formula	symmetry	functional	alloy formation enthalpy from the Cmmm parent compounds Ti2ZnAl3 and Ti2ZnGa3 [meV/atom]
monoclinic GaAl2ZnTi2	P2/m, monoclinic	PET-OMAD-S (machine-learned potential)	-3.917